The etch step (*O)2Si(OH)2 + HCl(g) + H2O(g) → (*O)2SiCl(OH) + H2O(g) + H2O(g) (HCl replacing OH, with H2O as the proton's relay) on α-quartz SiO2(0001) with 9.7 geminal silanols per nm² (1.44 nm² cell) was studied in rev-vdW-DF2//r²SCAN+rVV10 (remark: r2SCAN+rVV10 missed its lab check on barriers; a higher saddle may lie on the way; the saddle covers only a later part of the step; the saddle covers only part of the step), where its reverse reaction barrier with the products still adsorbed equals 0.51 eV.
The reaction H* + H* → H2(g) (recombinative desorption) at two neighbouring top atoms (In-H and In-H) on H-covered InN(0001) (H on three top atoms in four, 1.30 nm² cell) was studied in RPBE//r²SCAN+rVV10 (remark: r2SCAN+rVV10 missed its lab check on barriers; its electronic state is in doubt), where its reverse activation barrier measured from the adsorbed final state equals 0.65 eV.